[HSE06 hybrid DFT] zinc-blende CdTe (F-43m), Ge substituting for Cd, 1 in 16 (remark: doubtful: it includes the strain energy of another functional's geometry): substitution energy = 1.8 eV
[TASK] YGaI4 (C2/m), freestanding sheet, 2 layers: ionization energy = 5.4 eV